compound; symmetry; case; method; remark; result; lab value
HfMoCN; R3m; on the lattice of TiMoCN; r2SCAN; -; "density of electronic states g(E) within roughly 0.2 eV on either side of the Fermi level 0.313 states/eV per atom; mean Fermi speed 6.285 10⁵ m/s"; -
Sn2HfNbO6; P4/mmm; -; revTPSS; -; density of electronic states g(E) within roughly 0.2 eV on either side of the Fermi level 0.326 states/eV per atom; -
tetragonal AlNb; I41/amd, no. 141; -; r2SCAN; -; "density of electronic states g(E) within roughly 0.2 eV on either side of the Fermi level 0.529 states/eV per atom; mean Fermi speed 4.703 10⁵ m/s"; -
cubic BaHg; Pm-3m, no. 221; in the unit cell of SrHg; r2SCAN; -; "density of electronic states g(E) within roughly 0.2 eV on either side of the Fermi level 0.638 states/eV per atom; mean Fermi speed 7.470 10⁵ m/s"; -
Ag2Cu3InSn2; Pm; -1% biaxial strain in the (100) plane; PBE; -; "density of electronic states g(E) within roughly 0.2 eV on either side of the Fermi level 0.360 states/eV per atom; energy relative to the unstrained structure 1.169 meV per atom; average in-plane stress (tensile positive) -0.840 GPa"; -
orthorhombic Ge2HfSi2Ti3; Pmmm, no. 47; -; rSCAN; -; density of electronic states g(E) within roughly 0.2 eV on either side of the Fermi level 0.510 states/eV per atom; -
orthorhombic AgCu5NiPt; Pmm2, no. 25; +1.5% axial strain in the [001] direction; PBEsol; -; "density of electronic states g(E) within roughly 0.2 eV on either side of the Fermi level 0.468 states/eV per atom; energy relative to the unstrained structure 0.671 meV per atom; longitudinal stress in uniaxial tension (+) or compression (−) 1.220 GPa"; -
1T-TiTe2; P-3m1; -2.4% biaxial strain in the (0001) plane, other dimensions held; r2SCAN+rVV10; -; "density of electronic states g(E) within roughly 0.2 eV on either side of the Fermi level 0.429 states/eV per atom; mean Fermi speed 4.458 10⁵ m/s; energy relative to the unstrained structure 11.03 meV per atom; average in-plane stress (tensile positive) -2.795 GPa"; -
trigonal BrSbSi; P3m1, no. 156; in the unit cell of SiSbI; r2SCAN+rVV10; doubtful; density of electronic states g(E) within roughly 0.2 eV on either side of the Fermi level 0.194 states/eV per atom; -
tetragonal CoFe3; P4/mmm, no. 123; -1.5% isotropic strain within the (001) plane; PBE; -; "density of electronic states g(E) within roughly 0.2 eV on either side of the Fermi level 0.653 states/eV per atom; mean Fermi speed 3.274 10⁵ m/s; spin polarization near EF 8.54 %; maximum site-projected spin moment 2.570 μB"; -
CSZr2 MAX phase; P63/mmc, no. 194; +2.4% isotropic strain within the (11-20) plane; revTPSS; -; density of electronic states g(E) within roughly 0.2 eV on either side of the Fermi level 0.203 states/eV per atom; -
rhombohedral C4Hf3Mo; R-3m, no. 166; -; PBEsol; -; density of electronic states g(E) within roughly 0.2 eV on either side of the Fermi level 0.221 states/eV per atom; -
TiNbO4; I-4m2; +1.5% uniaxial strain along [100], other dimensions held; PBE; -; "density of electronic states g(E) within roughly 0.2 eV on either side of the Fermi level 0.583 states/eV per atom; spin polarization near EF 72.18 %; maximum site-projected spin moment 0.362 μB; energy relative to the unstrained structure 2.127 meV per atom; longitudinal stress in uniaxial tension (+) or compression (−) 3.777 GPa"; -
AgAl; P-6m2; -2% biaxial strain in the (0001) plane; TPSS; -; "density of electronic states g(E) within roughly 0.2 eV on either side of the Fermi level 0.240 states/eV per atom; mean Fermi speed 10.03 10⁵ m/s; average in-plane stress (tensile positive) -3.395 GPa"; -
trigonal AlCNbTi; P-3m1, no. 164; -; PBE; -; density of electronic states g(E) within roughly 0.2 eV on either side of the Fermi level 0.303 states/eV per atom; -
monoclinic Cl2P2PtZr; P2/m, no. 10; -; optB88-vdW; doubtful; density of electronic states g(E) within roughly 0.2 eV on either side of the Fermi level 0.287 states/eV per atom; -
NbSiC2; R3m; -; PW91; -; "density of electronic states g(E) within roughly 0.2 eV on either side of the Fermi level 0.465 states/eV per atom; mean Fermi speed 3.357 10⁵ m/s"; -
cubic I6MoNa3; Fm-3m, no. 225; at a pressure of 15 GPa; LDA; -; density of electronic states g(E) within roughly 0.2 eV on either side of the Fermi level 0.594 states/eV per atom; -
tetragonal Be2Ge2Pb; P4/nmm, no. 129; +1.5% axial strain in the [100] direction; LDA; doubtful: the k-mesh, or the interpolation on it, may be too coarse; density of electronic states g(E) within roughly 0.2 eV on either side of the Fermi level 0.219 states/eV per atom; -
monoclinic MoSe4Sn; P2/m, no. 10; -; PBE; -; density of electronic states g(E) within roughly 0.2 eV on either side of the Fermi level 0.556 states/eV per atom; -
trigonal ReS2Se2W; P3m1, no. 156; -; PBE+D3(BJ); -; density of electronic states g(E) within roughly 0.2 eV on either side of the Fermi level 0.500 states/eV per atom; -
trigonal C2Ge2Si3Ta; P3m1, no. 156; -; r2SCAN; -; density of electronic states g(E) within roughly 0.2 eV on either side of the Fermi level 0.341 states/eV per atom; -
trigonal CSi3Sn2; P3m1, no. 156; +4.5% isotropic strain within the (0001) plane; LDA; -; "density of electronic states g(E) within roughly 0.2 eV on either side of the Fermi level 0.082 states/eV per atom; energy relative to the unstrained structure 42.40 meV per atom; average in-plane stress (tensile positive) 7.157 GPa"; -
delta-NW; -; +1.5% axial strain in the [11-20] direction; LDA; -; "density of electronic states g(E) within roughly 0.2 eV on either side of the Fermi level 0.515 states/eV per atom; mean Fermi speed 6.971 10⁵ m/s"; -
trigonal InTe2; P-3m1, no. 164; +1% isotropic strain within the (001) plane; r2SCAN; -; density of electronic states g(E) within roughly 0.2 eV on either side of the Fermi level 0.549 states/eV per atom; -
trigonal C4GeSi5; P3m1, no. 156; -; SCAN; -; density of electronic states g(E) within roughly 0.2 eV on either side of the Fermi level 0.185 states/eV per atom; -
LaTaFe4Si4; C2/m; -; PBEsol; -; density of electronic states g(E) within roughly 0.2 eV on either side of the Fermi level 0.850 states/eV per atom; -
monoclinic Hf3O2Zr3; C2, no. 5; -1% isotropic strain within the (001) plane; PBE; -; "density of electronic states g(E) within roughly 0.2 eV on either side of the Fermi level 0.666 states/eV per atom; energy relative to the unstrained structure 3.002 meV per atom; average in-plane stress (tensile positive) -2.684 GPa"; -
tetragonal GeNi6Si; P4/mmm, no. 123; -2% isotropic strain within the (001) plane; optB88-vdW; doubtful; density of electronic states g(E) within roughly 0.2 eV on either side of the Fermi level 0.462 states/eV per atom; -
In2BSb3; Imm2; -; PBE+D3; doubtful; density of electronic states g(E) within roughly 0.2 eV on either side of the Fermi level 0.076 states/eV per atom; -
rock-salt NTi; Fm-3m, no. 225; -; PBEsol; -; "density of electronic states g(E) within roughly 0.2 eV on either side of the Fermi level 0.400 states/eV per atom; mean Fermi speed 7.373 10⁵ m/s; modulus of rigidity (Hill average) 200.7 GPa; Hill Young's modulus EH 492.3 GPa; stiffness matrix element C11 638.4 GPa; stiffness matrix element C12 130.9 GPa"; shear modulus 176.2 GPa, Young's modulus 440 GPa, C11 631 GPa (cubic), C12 165 GPa (cubic)
PbWS2Se2; P2/m; +1.6% uniaxial strain along [001]; r2SCAN+rVV10; doubtful; density of electronic states g(E) within roughly 0.2 eV on either side of the Fermi level 0.288 states/eV per atom; -